Simulation summary

Crystal  System  Method  Remark  NQCC C_Q for Ga-71 [MHz]  Asymmetry parameter η of the electric field gradient tensor
a-InGaZnO4  Ga atom (with a share of the trapped electrons; neighbours O at 1.86, 1.87 and 1.99 Å; nearest metal Zn at 2.34 Å; 3.66 Å from the defect) at interstitial H (charge -1; as a hydroxyl; nearest metals Zn at 2.4 Å, Zn at 2.5 Å, Zn at 2.6 Å, In at 2.6 Å and Ga at 2.8 Å)  HSE06 on r2SCAN geometries  such values missed their lab check; a learned potential made the glass; it may ionize in a larger cell; metals trap two of the electrons, and in HSE06 such forms are almost never as stable as charge +1  27.3  0.46